Within DFT (LDA), orthorhombic CdIn2Se2Te2 (space group Ama2) (remark: doubtful: the gap is so narrow that the bands may be crossed or inverted) is found to have a calculated band gap of 0.04 eV.